DFT-r2SCAN predicts that B4Ca2Ru5 in Fmmm, orthorhombic has an avg. Bader vol. (Ca) of 12.8 Å3, an avg. Bader vol. (Ru) of 17.5 Å3 and an avg. Bader vol. (B) of 9.6 Å3.
DFT-r2SCAN predicts that BaSrPd4In2 in P-6m2 has a ħω_p (intraband, unscreened) of 5.12 eV, a smallest eigenvalue of the unscreened plasma frequency tensor of 2.84 eV, a lowest volume plasmon energy Ep of 9.19 eV, a plasmonic quality factor −ε1/ε2 at 633 nm of 0.47, a total solar absorptance of an opaque surface of 38 % and a daylight transmission at 10 nm thickness of 49 %.
DFT-r2SCAN predicts that CGe2Mn2Sc2 in C2/m, monoclinic has a largest sphere-integrated spin magnetic moment of 2.41 Bohr magnetons.
r2SCAN+rVV10 predicts that C26H22Br2N2O2 in P-1, triclinic has an avg. Bader vol. (C) of 10.0 Å3, an avg. Bader vol. (H) of 5.6 Å3, an avg. Bader vol. (O) of 14.9 Å3, an avg. Bader vol. (N) of 10.8 Å3 and an avg. Bader vol. (Br) of 43.5 Å3.
r2SCAN+U+rVV10 shifted to the HSE06 gap predicts that Cl4F2K2V in C2/m, monoclinic has a refractive index at 589 nm for light polarized almost perpendicular to the bc plane of 1.72, a refractive index for 589 nm light polarised at an angle of 4° to the b-axis of 1.83 and a principal index of refraction at λ = 589 nm with vibration direction 9° from c of 1.84.
r2SCAN shifted to the HSE06 gap+SOC predicts that Cl8Ga2LiTl in R-3, rhombohedral has an ordinary refractive index at 589 nm of 1.85 and a nc(589 nm) of 1.83.
r2SCAN+rVV10 gives Ba4Bi3KO in I4/mcm, tetragonal a formation enthalpy of -1.49 eV per atom.
DFT-r2SCAN gives AuIn5Sr2 in Cmcm, orthorhombic an electronic DOS at the Fermi energy of 0.37 per eV per atom.
r2SCAN+U gives CrF6In2Na in Fm-3m, cubic a total magnetic moment per atom of 0.30 μB per atom.
DFT-r2SCAN gives Al3BaCu2 in P6/mmm, hexagonal a 5p-projected electron count per Ba site in the occupied bands of 5.9, an occupied Ba 5p band center relative to the Fermi level of -12.95 eV, a 3d-projected electron count per Cu site in the occupied bands of 9.7, an occupied Cu 3d band center relative to the Fermi level of -3.26 eV, a 3p-projected electron count per Al site in the occupied bands of 2.6 and an occupied Al 3p band center relative to the Fermi level of -2.81 eV.
r2SCAN+rVV10 gives RbBaPaS4 in I4mm a Ba quadrupolar coupling constant CQ (absolute value) of 34.8 MHz, a highest zero-field quadrupole resonance frequency of the Ba nuclei of 17.4 MHz, a principal EFG component Vzz at the Pa site of -17.0 ×10²¹ V/m² and a Pa quadrupolar asymmetry parameter ηQ of 0.00.
DFT-r2SCAN predicts that LaYMg4 in F-43m has a mean atomic volume of 27.1 Å^3/atom.
r2SCAN+rVV10 gives C11H15N5O3 in P-1, triclinic a H–N nearest-neighbor distance of 1.02 Å, a C–H nearest-neighbor distance of 1.08 Å, a C–O nearest-neighbor distance of 1.23 Å and a C–N nearest-neighbor distance of 1.33 Å.
DFT-HSE06 predicts that CdK2Rb2Sb2 in R-3m, rhombohedral has a calculated direct band gap of 1.38 eV, a bandgap calculated with spin–orbit coupling (SOC) of 1.20 eV and a calculated direct band gap with SOC of 1.20 eV.
DFT-r2SCAN predicts that HfZrZn2In in Amm2 has a shear modulus of 68.5 GPa, an elastic modulus (E) of 171 GPa, a ν of 0.25, a calculated density of 9.20 g/cc, a modulus of hydrostatic compression of 113 GPa and an elastic anisotropy index Aᵁ of 0.37.
DFT-r2SCAN gives CaSr5Zn4 in P4/mmm, tetragonal a Drude plasma energy ħΩ_p of 3.64 eV, a root-mean-square Fermi velocity of 4.60 ×10⁵ m/s, a ρ0 × λ of 19.5 ×10⁻¹⁶ Ω m², a lowest free-carrier plasma energy of 3.07 eV, a highest plasma frequency ωp in any direction of 3.90 eV and a ρλ product along the best axis of 16.8 ×10⁻¹⁶ Ω m².